DFT results

## Ti3As2Te2 in No. 166
r2SCAN+rVV10 results
formation energy from the elements: -0.95 eV per atom

## LaCdSbO in No. 129
r2SCAN+rVV10 results
net spin moment: 0.00 μB per atom

## Co3OCl4 in No. 24
r2SCAN+U results
formation energy from the elements: -1.04 eV per atom

## MgV2Rh4Pd5 in P4/mmm
r²SCAN results
net spin moment: 0.00 μB per atom